Simulation summary

We ran SOGGA on Cr3Sn (space group Pm-3n) and found that its lowest zone-center optical phonon frequency (negative if imaginary) is 97.45 cm⁻¹.